Computed values

tetragonal Al2Ag5 (No. 139), external pressure of 2.5 GPa / r2SCAN (remark: doubtful: the k-mesh, or the interpolation on it, may be too coarse) / lattice constant a 3.159 Å / lattice constant c 22.67 Å